{"formula": "hexagonal BN", "sg": "P6̄m2", "case": "+3% biaxial strain in the (0001) plane, other dimensions held", "xc": "rev-vdW-DF2", "lowest zone-center optical phonon frequency (negative if imaginary) [1/cm]": 58.91}
{"formula": "t-HfO₂", "xc": "PBE", "lowest zone-center optical phonon frequency (negative if imaginary) [1/cm]": 57.09, "average ε∞": 4.925, "n∞ (orientational average)": 2.219, "optical birefringence (extraordinary minus ordinary)": -0.111, "experiment": "HfO2 (phase not stated): electronic permittivity 4 (from refractive index squared), refractive index 2.122 (at 589 nm)"}
{"formula": "trigonal Cd₃S₂Te", "sg": "P3m1", "xc": "r2SCAN", "lowest zone-center optical phonon frequency (negative if imaginary) [1/cm]": 28.05}
{"formula": "monoclinic HfSnSiO₆", "sg": "P2", "xc": "SevenNet-l3i5 (machine-learned potential)", "lowest zone-center optical phonon frequency (negative if imaginary) [1/cm]": -75.27}